[r2SCAN+rVV10] bare (0001)-oriented cobalt surface, surface Co atom (bonded to 9 Co, and to 2 Si of the adsorbate; 0.1 Å above the adsorbate-free surface's top heavy atom) beside reacted Si2H6 (split into H4Si2 (on Co) and 2 × H (on Co)), 1.19 nm⁻² coverage (remark: other products may be lower): smallest bond length d(Co–Co) = 2.44 angstrom, largest bond length d(Co–Co) = 2.59 angstrom, shortest surface–adsorbate Co–Si distance = 2.28 angstrom, maximum Co–Si bond distance to the adsorbate = 2.29 angstrom